compound	symmetry	case	functional	remark	energy of the highest saddle above the substitutional guest [eV]
Ta	P42/mnm	Mn migration by the interstitial mechanism	RPBE on r2SCAN geometries	the same calculation in r2SCAN missed its lab check	3.01